* hydrogenated amorphous silicon carbonitride (SiCN:H) with 39% H (modelled as Si36N22C28H54), reaction Si-C + HCl → Si-Cl + H-C of one molecule with one Si-C bond, at one 1.91 Å bond picked as typical, with the attacked Si bonded to 1 N and 3 C, and the leaving C to 4 Si at angles of 99°, 102° and 108° to the bond: PBE0-D3(BJ) on r2SCAN+rVV10 geometries (remark: the glass is a bond-switching model; the molecule splits at another bond first) calculated Γ-point band gap of the product supercell 5.47 eV